The Rh_i defect in Rh-Al compound RhAl (Pm-3m, no. 221) was studied in RPBE (remark: the same calculation in r2SCAN missed its lab check on diffusion in compounds), where its activation energy for migration equals 0.37 eV and its sum of defect formation energy and migration barrier, stoichiometric crystal at 300 °C equals 7.00 eV.

Within optB88-vdW//rev-vdW-DF2, CH3C(CH2)CH3(ads) on Ru(0001) (remark: the same calculation in rev-vdW-DF2 missed its lab check on binding energies) is found to have a harmonic Gibbs free energy of adsorption at 10 Pa and 200 °C of -0.09 eV, a harmonic Gibbs free energy of adsorption at 10 Pa and 300 °C of 0.18 eV and a harmonic Gibbs free energy of adsorption at 10 Pa and 400 °C of 0.45 eV.

a free pair of neutral krypton and niobium atoms (energies in the center-of-mass system, collision at zero impact parameter, lowest state found) was studied in scalar-relativistic PBE0 (remark: not checked against measurements), where its minimum internuclear distance at a collision energy of 1 eV equals 2.272 Å, its minimum internuclear distance at a collision energy of 3 eV equals 2.047 Å, its minimum internuclear distance at a collision energy of 10 eV equals 1.764 Å, its minimum internuclear distance at a collision energy of 30 eV equals 1.479 Å, its minimum internuclear distance at a collision energy of 100 eV equals 1.168 Å and its minimum internuclear distance at a collision energy of 300 eV equals 0.897 Å.

Within r²SCAN, oxygen vacancy with 2 incorporated hydrogen atoms near the interface of amorphous HfO2 on amorphous InGaZnO4 (z = 0.8 Å into amorphous InGaZnO4, with z = 0 at interface 1) (remark: one site in one model; a nearby site is lower; a lower state of another sort isn't counted; includes a wider rearrangement of the stack; a lower structure may be missing; not checked against measurements) is found to have an energy released on binding 2 free H atoms at constant charge +2 of 5.21 eV.

The reaction [C4H9O3P]H* + MoO2Cl2 → [C4H9O3P]MoO2Cl* + HCl at a full inhibitor layer of butylphosphonic acid (bound by BuPO3H2 + OH* → PC4H10O3* + H2O; 3.3 per nm²) on amorphous HfO2 with 6.7 OH per nm² (1.19 nm² cell) was studied in r²SCAN+rVV10 (remark: an unconfirmed saddle; one patch of a glass that a learned potential made), where its Bader net atomic charge of the reacting O at the saddle point equals -1.44 e, its Bader net atomic charge of the reacting H at the saddle point equals 0.53 e, its Bader net atomic charge of the reacting Mo at the saddle point equals 2.62 e and its Bader net atomic charge of the reacting Cl at the saddle point equals -0.57 e.

Within CCSD(T)//ωB97X-D3(BJ), gaseous H2S2 (name: disulfane) is found to have a vertical ionization energy of 10.07 eV, an ionization energy (adiabatic) of 9.03 eV and an adiabatic electron affinity (EA_a) of 0.66 eV.

Within PBEsol, Pt at the Cu/TiN coincidence phase boundary with (111) planes facing each other and N-terminated TiN (one impurity atom per 0.66 nm², near-coincidence match of 4:3 surface cells, in-plane rotation 30°, misfit accommodated by straining TiN -2.4% and -2.4%) (remark: the same calculation in r2SCAN missed its lab check; an idealized interface, with no sites tried inside the TiN) is found to have a solute-induced change in the work of separation per solute atom in the Rice-Wang model, solute on the TiN side after fracture (negative = embrittling) of 2.39 eV.

Within r²SCAN+rVV10, Mg/O co-substituted B1-AlN (Mg on 2.08% of cation sites, O on 2.08% of anion sites) (cell and ions relaxed to zero stress, single Al47MgN47O SQS cell) (remark: not checked against measurements) is found to have an a of 4.039 Å.

Within transition-state theory on HSE06-D3(BJ)//r²SCAN+rVV10 with a ωB97M-V cluster correction, the etch step (*Ge)GeCl3 → *GeCl + GeCl2(g) (GeCl2 leaving; once the site has reacted with 2 Cl2) on mono-Cl-terminated Ge(100)-(2×1) (one Cl bonded to each dimer atom) (simulation cell with a 1.28 nm² cross-section parallel to the surface) (remark: r2SCAN+rVV10 missed its lab check on barriers; includes the strain of a crowded layer) is found to have a base-10 logarithm of the rate constant over the barrier, in s⁻¹, at 25 °C of 3.6, a base-10 logarithm of the rate constant over the barrier, in s⁻¹, at 250 °C of 7.5 and a base-10 logarithm of the rate constant over the barrier, in s⁻¹, at 600 °C of 9.6.

STHs (O-O peroxide defect, q = +2) in a-In-Ga-O (In/Ga = 1/1) (in the few-Å vicinity of a VBM O atom, initially threefold coordinated (Ga 1.87 Å, In 2.04 Å, In 2.23 Å)) was studied in HSE06 (remark: a learned potential made the glass; not checked against measurements, and a related check on crystals missed; a single hole may be bound too weakly; one site in one model; a lower form of another sort isn't counted), where its correlation energy U equals -0.77 eV.

O vacancy in the vicinity of the a-InGaZnO4/a-SiO2 interface (1.2 Å into the amorphous InGaZnO4 from interface 2, total charge +1, reaction: H in the O vacancy → the vacancy + H on a nearby anion) was studied in HSE06 + transition-state theory with a kT/h prefactor (remark: one path at one site in one model; the products have a lower arrangement; not checked against measurements), where its log10 of the ZPE-corrected reverse rate constant in s⁻¹ at 125 °C equals 3.4 and its log10 of the ZPE-corrected reverse rate constant in s⁻¹ at 400 °C equals 7.5.

Within PBEsol, Si randomly substituted for Mo in Mo (Im-3m, no. 229) (3.0 for every 100 atomic sites of the perfect crystal) is found to have a N(EF) of 0.56 states/(eV atom).

Within optB88-vdW//rev-vdW-DF2, the reaction SiHI3* → SiI3* + H* on Si-terminated Mo3Si(110) (remark: not checked against measurements) is found to have a reaction energy E_rxn, non-interacting separate adsorbates of -0.04 eV.

The reaction OH* + H* → H2O(g) (recombinative desorption) at two neighbouring top atoms (Ga-OH and Ga-H) on otherwise H-terminated GaN(0001) (H on 3 of every 4 surface atoms, 1.05 nm² slab cell) was studied in transition-state theory on r²SCAN+rVV10 (remark: this method missed its lab check on barriers; the products lie above the transition state), where its log k (base 10, s⁻¹), 700 °C equals 4.4, its log k (base 10, s⁻¹), 900 °C equals 5.8 and its log k (base 10, s⁻¹), 1100 °C equals 6.8.

Within rev-vdW-DF2, NH3* on Si-terminated NiSi2(111) is found to have a change in zero-point energy upon adsorption of 0.11 eV, a net atoms-in-molecules (AIM) charge of the adsorbate of 0.02 e, a ΔWF on adsorption, 1.15 nm² per adsorbate of -0.97 eV and an upper end of the adsorbate's harmonic vibrational spectrum of 3382 1/cm.

Within r²SCAN on HSE06 geometries, the Zn_Si–H_i center in diamond cubic Si (Fd-3m, no. 227) (charge 0, spin 1/2, about C1 symmetry, nucleus: Zn with 1 H at 1.75 Å and 3 Si at 2.33 to 2.39 Å, part of the defect, 2.39 Å from the atom with the most spin) (remark: probably depends on the cell's size; the isotropic part lacks core polarization) is found to have an a_iso(⁶⁷Zn) of -15.1 MHz and a ⁶⁷Zn dipolar hyperfine coupling T (A∥ = a_iso + 2T) of 8.78 MHz.

Within LAK on r²SCAN geometries, a Zn atom (neighbours O at 1.89, 1.94, 1.95 and 1.99 Å; nearest metal Zn at 2.90 Å; 2.52 Å from the defect) at interstitial H (charge +1; as a hydroxyl; nearest metals In at 2.4 Å, Zn at 2.5 Å, Zn at 2.6 Å, In at 2.6 Å and Ga at 2.7 Å) in InGaZnO4 (amorphous) (remark: such values missed their lab check; a learned potential made the glass; the sign means little, as η is near 1) is found to have a C_Q(⁶⁷Zn) of -17.0 MHz and an electric-field-gradient (EFG) asymmetry η of 0.90.

Te on O's site in β-Ga2O3 (C2/m) (on the O site with 3 Ga neighbours at a mean 1.91 Å, net spin 0 μB at charge +2 and 1 μB at charge +1) was studied in HSE06 (remark: one charge is never the lowest (negative U)), where its mass-weighted displacement ΔQ between charge states +2 and +1 equals 4.74 amu^½ Å and its maximum atomic displacement between charge states +2 and +1 equals 0.60 Å.

(cyclopentadienyl)trimethoxohafnium adsorbed on a full inhibitor layer of acetic acid (bound by AcOH + OH* → C2H3O2* + H2O; 3.4 per nm²), less one molecule per cell, on amorphous SiO2 with 4.1 OH/nm² (in-plane cell area 1.45 nm², pressure of the gas 10 Pa) was studied in transition-state theory on rev-vdW-DF2//r²SCAN+rVV10 (remark: not checked against measurements; one patch of a glass that a learned potential made; the slab has a lower form; with estimated vibrations), where its log10(equilibrium coverage) of the molecularly adsorbed species at 250 °C, as a fraction of sites and with reactions neglected equals -9.6.

Within HSE06, the v_Zr defect in ordered Hf0.5Zr0.5O2 (Pc, no. 7) (chemically ordered alloy, most stable configuration at every charge state) (remark: an unsure charge correction; not checked against measurements) is found to have a pressure coefficient of ε(-2/-4) − EV of 15 meV/GPa and a pressure coefficient of the depth of the (-2/-4) charge transition level below the conduction band edge of -4 meV/GPa.

Within PBE0-D3(BJ)//ωB97X-D3(BJ), the gas-phase dissociative ionization e⁻ + GeH3(OtBu) → GeH2(OtBu)⁺ + H + 2 e⁻ (remark: not checked against measurements) is found to have a thermodynamic energy threshold E_thr at 0 K of 10.34 eV.

The removal of one surface atom as CuI(g) on initially unpassivated copper (100) surface with iodine adsorbed to an areal density of 3.9 atoms/nm² (simulation cell with a 1.01 nm² cross-section parallel to the surface) was studied in r²SCAN+rVV10 (remark: not checked against measurements; an upper bound), where its ΔE_rem (minimum over sites found, any ligands supplied by the surface) equals 4.89 eV.

N_1 on Ag(111) was studied in PBEsol (remark: not checked against measurements), where its adatom binding energy relative to the free atom (negative = bound) equals -2.560 eV.

Within PBEsol ΔSCF on r²SCAN+rVV10 geometries, a surface Ti atom (bonded to 5 N, and to C of the adsorbate; level with the adsorbate-free surface's top heavy atom) beside intact adsorbed CO on bare TiN(100) (coverage 0.86 per nm²) (remark: its lab check passed, but had no case like this) is found to have a Ti 2p3/2 CLS relative to the substrate component of -0.15 eV.